compound & symmetry & case & method & result \\
\hline
Ti2Al0.25Ga0.75C & P63/mmc & random alloy & r2SCAN meta-GGA & E$_{mix}$ 2.3 meV atom⁻¹; interaction parameter Ω 0.049 eV per shared site; calculated density 5.06 g/cm³; relative volume deviation from Vegard's law 0.0 % \\
Sn0.619Nb0.381Se2 & P-3m1 & random alloy & r²SCAN+rVV10 & E$_{mix}$ 39.7 meV atom⁻¹; interaction parameter Ω 0.505 eV per shared site; net spin magnetic moment per atom 0.03 μB per atom; calculated density 5.80 g/cm³; relative volume deviation from Vegard's law 3.3 % \\
(100)-oriented monoclinic Sr$_6$Sc$_2$Al$_4$O$_{15}$ surface & C2 & Sr termination above O, from the bulk band edges & HSE06 hybrid DFT & conduction band minimum below the vacuum level -2.4 eV \\
(101)-oriented D023-ZrGa$_3$ surface & - & a half layer of Ga termination above Ga, Ga and Zr & r2SCAN meta-GGA & Δz of surface Ga (positive away from the slab center) -0.04 Å \\